| compound | symmetry | method | theoretical bandgap energy [eV] |
|---|---|---|---|
| MgScPtRh | F$\bar{4}$3m | rSCAN | 0.00 |